When the reaction Si-H + HF → Si-F + H2 of one molecule with one Si-H bond in hydrogenated amorphous silicon carbonitride (SiCN:H) with 39% H (modelled as Si36N22C28H54) (at one 1.5 Å bond picked for a low product, with the attacked Si bonded to 1 H, 2 N and 1 C, and the leaving H to 1 Si, in the product) is calculated with r²SCAN+rVV10 (remark: the glass is a bond-switching model), the Bader charge of the attacked Si is 3.07 e and the Bader charge of the molecule's F is -0.88 e.

When the reaction Si-CH3 + HCl → Si-Cl + CH4 of one molecule with one Si-CH3 bond in organosilicate glass (SiCOH) with two methyl groups to three Si (modelled as Si27C18O45H54) (at one 1.84 Å bond picked as typical, with the attacked Si bonded to 3 O and 1 C, and the leaving C to 3 H and 1 Si at angles of 111°, 111° and 111° to the bond, in the product) is calculated with r²SCAN+rVV10 (remark: the glass is a bond-switching model), the Bader charge of the attacked Si is 3.20 e and the Bader charge of the molecule's Cl is -0.77 e.

We ran r²SCAN+rVV10 on the reaction Si-N + NH3 → Si-NH2 + H-N of one molecule with one Si-N bond in Si$_{3}$N$_{4}$ in non-crystalline form (at the product geometry, for one 1.74 Å bond chosen as representative, which had 4 N around the attacked Si and 3 Si around the leaving N, at 109° and 130° to the bond) (remark: a learned potential made the glass; other bonds change too; the attacked bond doesn't fully break) and found that its Bader charge of the attacked Si is 3.10 e, its Bader charge of the leaving N is -2.07 e, its Bader charge of the molecule's N is -1.62 e and its Bader charge of the transferred H is 0.47 e.

We ran r²SCAN+rVV10 on the reaction Si-Si + H2O → Si-OH + H-Si of one molecule with one Si-Si bond in non-crystalline SiC hydrogenated to 42 at.% H (cell formula Si$_{40}$C$_{44}$H$_{60}$) (at one 2.49 Å bond picked for a low product, with the attacked Si bonded to 1 H, 2 C and 1 Si, and the leaving Si to 3 C and 1 Si at angles of 98°, 107° and 135° to the bond, in the product) (remark: the glass is a bond-switching model) and found that its Bader charge of the attacked Si is 2.89 e, its Bader charge of the leaving Si is 2.68 e, its Bader charge of the molecule's O is -1.47 e and its Bader charge of the transferred H is -0.67 e.